{"compound": "LaBi₂", "space_group": "Cmcm", "method": "SevenNet-l3i5 (machine-learned potential)", "volume [A^3/atom]": 32.6}
{"compound": "LuPt₃Ge", "space_group": "P4mm", "method": "HSE12s", "volume [A^3/atom]": 18.4}
{"compound": "Sc₂PdSb₃", "space_group": "P4̄m2", "system": "(001) biaxial strain, ε = +0.75%", "method": "r2SCAN", "volume [A^3/atom]": 23.0}
{"compound": "Fr₃RbCu₄", "space_group": "Pmmm", "method": "r2SCAN0", "volume [A^3/atom]": 42.3}
{"compound": "CdHg3Zn4Se8", "space_group": "P3m1", "system": "+1.6% biaxial strain in the (10-10) plane", "method": "r2SCAN", "volume [A^3/atom]": 26.3}
{"compound": "Mo₃GeSi₅", "space_group": "I4mm", "method": "r2SCAN", "volume [A^3/atom]": 13.7}
{"compound": "Y₂N₃", "space_group": "P3̄m1", "method": "r2SCAN", "volume [A^3/atom]": 14.4}
{"compound": "NiAs-type magnesium selenide", "space_group": "P6₃/mmc", "method": "PET-OMat-S (machine-learned potential)", "volume [A^3/atom]": 21.0}